{"compound": "GeMg3Nd6Se14", "space_group": "P3", "method": "DFT-r2SCAN", "mass per unit volume [g cm⁻³]": 5.71, "formation energy with respect to competing phases [meV/atom]": 20}
{"compound": "F5V", "space_group": "Pnma", "method": "r2SCAN+rVV10", "mass per unit volume [g cm⁻³]": 3.12, "formation energy with respect to competing phases [meV/atom]": -200, "energy of cohesion [eV atom⁻¹]": 4.51}
{"compound": "BaB4N5H", "space_group": "Pnma", "method": "DFT-PBEsol", "mass per unit volume [g cm⁻³]": 2.97}
{"compound": "ZrSi", "space_group": "Cmmm", "method": "DFT-r2SCAN", "mass per unit volume [g cm⁻³]": 5.51, "formation energy with respect to competing phases [meV/atom]": 52, "energy of cohesion [eV atom⁻¹]": 6.11, "N(EF) [per eV per atom]": 0.27, "experiment": "ZrSi (B27 orthorhombic, Pnma): density 5.56 g/cm³"}
{"compound": "MgAuCd", "space_group": "F-43m", "method": "DFT-PBEsol", "mass per unit volume [g cm⁻³]": 8.43, "formation energy with respect to competing phases [meV/atom]": 96, "N(EF) [per eV per atom]": 0.43}
{"compound": "ClGaLa2O2", "space_group": "P4/nmm", "method": "r2SCAN+rVV10", "mass per unit volume [g cm⁻³]": 5.52, "formation energy with respect to competing phases [meV/atom]": 105, "energy of cohesion [eV atom⁻¹]": 5.96, "N(EF) [per eV per atom]": 0.17}
{"compound": "Cs5Ir14O28", "space_group": "P-6", "method": "DFT-r2SCAN", "mass per unit volume [g cm⁻³]": 7.61, "formation energy with respect to competing phases [meV/atom]": 113, "energy of cohesion [eV atom⁻¹]": 4.81, "N(EF) [per eV per atom]": 0.38}
{"compound": "GeLa2Te", "space_group": "P4_2/mmc", "method": "r2SCAN+rVV10", "mass per unit volume [g cm⁻³]": 6.10, "formation energy with respect to competing phases [meV/atom]": 18, "energy of cohesion [eV atom⁻¹]": 5.23, "N(EF) [per eV per atom]": 0.10}
{"compound": "BeCN2", "space_group": "P6_3cm", "method": "DFT-r2SCAN", "mass per unit volume [g cm⁻³]": 2.52, "formation energy with respect to competing phases [meV/atom]": -87, "energy of cohesion [eV atom⁻¹]": 5.85}
{"compound": "NbSn16Y7", "space_group": "P-1", "method": "DFT-r2SCAN", "mass per unit volume [g cm⁻³]": 7.06, "formation energy with respect to competing phases [meV/atom]": 33, "energy of cohesion [eV atom⁻¹]": 4.19, "N(EF) [per eV per atom]": 0.39}
{"compound": "In5S11Sc6", "space_group": "P-3m1", "method": "r2SCAN+rVV10", "mass per unit volume [g cm⁻³]": 4.16, "formation energy with respect to competing phases [meV/atom]": 59, "energy of cohesion [eV atom⁻¹]": 4.87, "N(EF) [per eV per atom]": 0.13}
{"compound": "Al11Cu2Pd24TaZn10", "space_group": "P-3m1", "method": "DFT-r2SCAN", "mass per unit volume [g cm⁻³]": 9.34, "formation energy with respect to competing phases [meV/atom]": 30, "energy of cohesion [eV atom⁻¹]": 4.20, "N(EF) [per eV per atom]": 0.34}
{"compound": "MoSeTa", "space_group": "P4/nmm", "method": "r2SCAN+rVV10", "mass per unit volume [g cm⁻³]": 10.74, "formation energy with respect to competing phases [meV/atom]": 159, "energy of cohesion [eV atom⁻¹]": 6.08, "N(EF) [per eV per atom]": 0.57}
{"compound": "C2Ir3W3", "space_group": "P-6m2", "method": "DFT-r2SCAN", "mass per unit volume [g cm⁻³]": 18.96, "energy of cohesion [eV atom⁻¹]": 7.64, "N(EF) [per eV per atom]": 0.55}
{"compound": "CNbSnTa", "space_group": "P-3m1", "system": "NM calculation", "method": "DFT-r2SCAN", "mass per unit volume [g cm⁻³]": 9.95, "energy of cohesion [eV atom⁻¹]": 6.70, "N(EF) [per eV per atom]": 0.36}
{"compound": "rhombohedral S2W", "method": "vdW-DF-cx", "mass per unit volume [g cm⁻³]": 7.75, "formation energy with respect to competing phases [meV/atom]": -906, "experiment": "density 7.73 g/cm³ (3R)"}
{"compound": "SeTeZr3", "space_group": "I4mm", "method": "r2SCAN+rVV10", "mass per unit volume [g cm⁻³]": 6.81, "formation energy with respect to competing phases [meV/atom]": 65, "energy of cohesion [eV atom⁻¹]": 5.67, "N(EF) [per eV per atom]": 0.37}
{"compound": "ThFeSn", "space_group": "F-43m", "method": "DFT-r2SCAN", "mass per unit volume [g cm⁻³]": 9.25, "formation energy with respect to competing phases [meV/atom]": 242, "energy of cohesion [eV atom⁻¹]": 4.79}
{"compound": "D019 Ga3Pu", "method": "DFT-r2SCAN", "mass per unit volume [g cm⁻³]": 9.65, "formation energy with respect to competing phases [meV/atom]": -11, "energy of cohesion [eV atom⁻¹]": 3.41, "N(EF) [per eV per atom]": 0.67, "experiment": "density 9.48 g/cm³ (Ni3Sn type, X-ray)"}
{"compound": "Ba3LaSb4Zr4", "space_group": "P4/nmm", "method": "DFT-r2SCAN", "mass per unit volume [g cm⁻³]": 5.95, "formation energy with respect to competing phases [meV/atom]": 142, "energy of cohesion [eV atom⁻¹]": 4.45, "N(EF) [per eV per atom]": 0.49}
{"compound": "B5KSi", "space_group": "P4mm", "method": "r2SCAN+rVV10", "mass per unit volume [g cm⁻³]": 2.32, "formation energy with respect to competing phases [meV/atom]": -18, "energy of cohesion [eV atom⁻¹]": 5.41}
{"compound": "AlLiMg4Te8Zn2", "space_group": "I-4m2", "method": "DFT-r2SCAN", "mass per unit volume [g cm⁻³]": 4.22, "formation energy with respect to competing phases [meV/atom]": 42, "energy of cohesion [eV atom⁻¹]": 2.91}
{"compound": "Ca2H2O2PtS2", "space_group": "C2/m", "method": "DFT-r2SCAN", "mass per unit volume [g cm⁻³]": 3.92, "energy of cohesion [eV atom⁻¹]": 4.63}
{"compound": "FGaO", "space_group": "P-3", "method": "r2SCAN+rVV10", "mass per unit volume [g cm⁻³]": 5.37, "formation energy with respect to competing phases [meV/atom]": 56, "energy of cohesion [eV atom⁻¹]": 4.66}
{"compound": "NiSi", "space_group": "P4/nmm", "method": "DFT-r2SCAN", "mass per unit volume [g cm⁻³]": 6.34, "formation energy with respect to competing phases [meV/atom]": 64, "energy of cohesion [eV atom⁻¹]": 5.07, "N(EF) [per eV per atom]": 0.27, "experiment": "NiSi (B31 (MnP type), Pnma): density 5.86 g/cm³"}
{"compound": "CoTi2", "space_group": "Fd-3m", "method": "DFT-PBEsol", "mass per unit volume [g cm⁻³]": 6.04, "formation energy with respect to competing phases [meV/atom]": -3, "N(EF) [per eV per atom]": 1.39}
{"compound": "Cu3Ni5W", "space_group": "Pmmn", "method": "DFT-r2SCAN", "mass per unit volume [g cm⁻³]": 10.93, "formation energy with respect to competing phases [meV/atom]": 22, "energy of cohesion [eV atom⁻¹]": 4.78, "N(EF) [per eV per atom]": 0.65}
{"compound": "monoclinic CoGe", "space_group": "C2/m", "method": "DFT-r2SCAN", "mass per unit volume [g cm⁻³]": 8.43, "formation energy with respect to competing phases [meV/atom]": 58, "energy of cohesion [eV atom⁻¹]": 4.35, "N(EF) [per eV per atom]": 0.48, "experiment": "density 8.24 g/cm³ (Ni3Sn4 type, pycnometric)"}
{"compound": "Al12CaO27Si4", "space_group": "P-3", "method": "r2SCAN+rVV10", "mass per unit volume [g cm⁻³]": 3.89, "formation energy with respect to competing phases [meV/atom]": 24, "energy of cohesion [eV atom⁻¹]": 6.55}
{"compound": "CuLi15Ni4O32P8", "space_group": "P1", "method": "r2SCAN+U", "mass per unit volume [g cm⁻³]": 2.97, "formation energy with respect to competing phases [meV/atom]": 44}
{"compound": "Lu3MoSb2Y3", "space_group": "P-62m", "method": "DFT-r2SCAN", "mass per unit volume [g cm⁻³]": 7.76, "formation energy with respect to competing phases [meV/atom]": -21, "energy of cohesion [eV atom⁻¹]": 4.67, "N(EF) [per eV per atom]": 0.37}
{"compound": "Na8O6Si", "space_group": "P6_3cm", "method": "DFT-r2SCAN", "mass per unit volume [g cm⁻³]": 2.49, "formation energy with respect to competing phases [meV/atom]": 38, "energy of cohesion [eV atom⁻¹]": 3.89}